crystal; space group; system; functional; remark; result
AlLa2Y; I-4m2, no. 119; -; DFT (r2SCAN); -; volume 30 Å³/atom
Ba2Ca2As2O; I4/mmm; -; DFT (r2SCAN); -; energy of formation -2.0 eV/atom
Mg3Zn4O7; R3m; +3% biaxial strain in the (0001) plane, other dimensions held; DFT (PBEsol); doubtful; static permittivity 9
VMo3; Immm, no. 71; -; DFT (r2SCAN); -; "density 9.378 g/cm³; mean distance to the nearest neighbour 2.690 Å; lattice constant a 3.109 Å; lattice constant b 4.391 Å; lattice constant c 8.788 Å; mean distance from the V site to its 14 nearest neighbours 2.869 Å"
InTaSe4; P2/c, no. 13; -; DFT (PBEsol); -; energy of formation -0.5 eV/atom
Cs2Rb2BeAs2; R-3m, no. 166; -; DFT (PBEsol); -; "elastic constant C33 34.52 GPa; elastic constant C44 3.51 GPa; highest zone-centre vibration of the computed cell 767.9 cm⁻¹; Poisson's ratio (Hill average) 0.324; longitudinal speed of sound in a polycrystal 2.518 km/s; transverse speed of sound in a polycrystal 1.286 km/s"
HCoO2; P21; -; rVV10; doubtful: it relaxed to a cell whose proportions differ from the given one's by over 8%; highest zone-centre vibration of the computed cell 2961 cm⁻¹
Sc2MnAgC; P4/mmm; +1.5% uniaxial strain along [001], other dimensions held; DFT (r2SCAN); -; net moment 0.0 μB/atom
ordered K2S0.5Se0.5; C2/m, no. 12; -; hybrid DFT (HSE06); -; mean electron mass 0.29 m_e
Pb4CdTe5; I4/mmm, no. 139; -; DFT (PBEsol); -; volume 32 Å³/atom
HfAgSn; P63mc; -; WC; doubtful: it includes the strain energy of another functional's geometry; energy of formation -0.2 eV/atom
TiSnPtTe6; P3m1, no. 156; -; r2SCAN+D3(BJ); -; lowest optical phonon at the zone centre (negative if imaginary) 19.54 cm⁻¹